r2SCAN+D3(BJ)-ATM+SOC gives the (10-10) surface of K5LiSb2 (space group R-3m) (8.6 Å film) (remark: doubtful: it includes the strain energy of another functional's geometry) a surface energy of 0.43 J/m2.

r2SCAN+rVV10 gives Mn-site Zn in Sr₃MnN₃ (space group Cmcm) (substitution level 1/4) a substitution energy of 1.84 eV.

MEAM (force field) predicts that Co₄Ni (space group C2/m) has a bulk modulus of 203 GPa.

optB88-vdW gives a Lu substitutional in alpha-chromium (substitution level 1/32) a density of states within about 0.4 eV of the Fermi level of 0.748 states/eV per atom.

rev-vdW-DF2 gives a neutral vacancy on the Mg sublattice in CaMg₄Au₂ (space group P4₂/mnm) (28-atom simulation cell, with respect to the elemental phases) (remark: doubtful: it includes the strain energy of another functional's geometry) a formation energy of 1.23 eV.

PBEsol predicts that the (101̄0) facet of MgAu₂Ga (space group P6₃/mmc) (slab thickness = 3.8 Å) has a surface energy of 1.32 J/m2.

HSE06 predicts that the (110) surface of Ti4Rh5Al (space group P4/mmm) (4.1 Å film) has a work function of 4.29 eV.

HSE06 gives a neutral Ga vacancy in Cu2MnGaSe4 (space group I-42m) (32-atom cell) a net spin moment of the cell of 13 μB and a largest spin moment on one atom of 4.389 μB.

r2SCAN+rVV10 predicts that a neutral vacancy on the Mg sublattice (site 3 of 3) in Mg₃S₂Se (space group Cc) (supercell size: 48 atoms) has a net spin moment of the cell of 2 μB and a largest spin moment on one atom of 0.479 μB.

r2SCAN predicts that Ag substituting for Au in CoAuSn6 (space group R-3) (1 in 4) has a lattice constant a of 6.411 Å, a lattice constant c of 16.18 Å, a mean distance from the doped site to its 6 nearest neighbours of 2.884 Å and a change in volume per atom of 0.202 %.

MACE-MPA-0 (machine-learned potential) predicts that Cu₁₀In₅B₅As₂S₁₈ (space group P1) (middle pair) has an interaction energy of the pair (negative for attraction) of -0.041 eV.

r2SCAN gives Si-site As in tantalum disilicide (space group P3₁12) (substitution level 1/18) a substitution energy of 0.60 eV.

r2SCAN predicts that Ga-site Sn (10-fold site) in MoGa₅ (space group C2/c) (substitution level 1/30) has a density of states within about 0.4 eV of the Fermi level of 0.278 states/eV per atom.

rMS-RPBEl gives WPd₂ (space group Immm) a density of states within about 0.2 eV of the Fermi level of 0.561 states/eV per atom and a mean Fermi velocity of 5.001 10⁵ m/s.

SevenNet-l3i5 (machine-learned potential) predicts that Ge-site Sn in Sr₂AlGeAs (space group P1̄) (substitution level 1/6) has a substitution energy of -0.10 eV.

HISS predicts that the (001) facet of Nb₂Sn₃ (space group Cmce) (slab thickness = 14.2 Å) has a theoretical band gap of 0.00 eV.

r2SCAN+D3(BJ) gives a neutral C vacancy (site 4 of 6) in Ta3NbV2C6 (space group P3m1) (48-atom cell) a density of states within about 0.4 eV of the Fermi level of 0.398 states/eV per atom.

optB88-vdW predicts that D022 tantalum trialuminide has a density of states within about 0.4 eV of the Fermi level of 0.184 states/eV per atom.

r2SCAN gives the (001) facet of Pd₂Au (space group C2/c) (slab thickness = 4.6 Å) a work function of 5.40 eV.

PBEsol gives Ca₂MgZnN (space group P4/mmm) a theoretical band gap of 0.00 eV.

HSE06 predicts that the (110) facet of Pd₈ZnIn₂ (space group C2/m) (slab thickness = 7.8 Å) has a theoretical band gap of 0.00 eV.

PBEsol+DMFT gives N-site C (next to 3 Mo and 3 Ru) in Mo₂CrRuN₄ (space group P3̄m1) (substitution level 1/16) a largest lasting moment of a d shell in the paramagnet of 1.691 μB and a largest instantaneous moment of a d shell of 2.406 μB.

PBEsol+DMFT predicts that Pd₈Sn (space group I4/mmm) has a largest lasting moment of a d shell in the paramagnet of 0.065 μB, a largest instantaneous moment of a d shell of 0.680 μB and a mass enhancement of the quasiparticles of 1.127.

PBEsol predicts that Rh₄GaAl₃ (space group P4/mmm) has a density of states within about 0.4 eV of the Fermi level of 0.370 states/eV per atom.

PBEsol gives a neutral C vacancy in Cr3GaC2 (space group P63/mmc) (48-atom cell, from the pure elements) a formation energy of 0.18 eV.

r2SCAN gives Mg₃ZnAl (space group C2/m) a volume of 19.9 Å³/atom.

r2SCAN+SOC gives the (112̄0) facet of KTlCl₂ (space group R3m) (slab thickness = 10.8 Å) an electron affinity of 1.96 eV.

r2SCAN+rVV10 gives Sb substituting for Te (site 6 of 7) in Mo3VSeTe7 (space group P3m1) (1 in 21) a lattice constant a of 3.512 Å, a lattice constant c of 28.06 Å, a mean distance from the doped site to its 3 nearest neighbours of 2.778 Å and a change in volume per atom of -0.388 %.

r2SCAN gives MgZnGe₄O₁₀ (space group C2) a mean electron effective mass of 0.30 m_e.

HSE06+D3(BJ) gives a neutral vacancy on the S sublattice (site 2 of 6) in HfSn₃S₆Se₂ (space group P3m1) (supercell size: 36 atoms) a theoretical widest gap near the Fermi level of 1.224 eV and a theoretical gap between filled and empty levels of 1.224 eV.

PBEsol predicts that BaGa₂Si₂ (space group Cmcm) has a density of states within about 0.2 eV of the Fermi level of 0.178 states/eV per atom.

rev-vdW-DF2 predicts that a sheet of Hf2ZrTaSe8 (space group Pm) (2 layers) has a work function of 5.26 eV.